First-principles data

LDA run on Ge1 Se1, isolated sheet, +1.2% uniaxial strain along a shortest lattice vector finished: electron affinity = 3.74 eV